{"formula": "alpha-AlF3", "sg": "R-3c", "case": "Ti_i", "xc": "r2SCAN with HSE06 band edges", "remark": "a lower state may be missing; less sure for a partly filled d or f shell; the host's gap may be too narrow", "(+1/0) donor level above the valence band [eV]": 8.44, "(+1/0) donor level below the conduction band [eV]": 2.07, "(0/−1) acceptor level above the valence band [eV]": 9.01, "(0/−1) acceptor level below the conduction band [eV]": 1.51, "(−1/−2) double acceptor level above the valence band [eV]": 10.17, "(−1/−2) double acceptor level below the conduction band [eV]": 0.35}
{"formula": "zinc blende GeSi", "case": "V_Si, an ordered alloy, charge -1, spin 3/2, about Td symmetry, nucleus: Ge with 3 Si at 2.42 Å, with the most spin, mean of 4 alike", "xc": "DD-PBE0 on HSE06 geometries", "remark": "the isotropic part lacks core polarization", "⁷³Ge isotropic HF parameter a [MHz]": -66.3, "anisotropic ⁷³Ge hyperfine coupling constant b (A∥ = a + 2b) [MHz]": -4.54}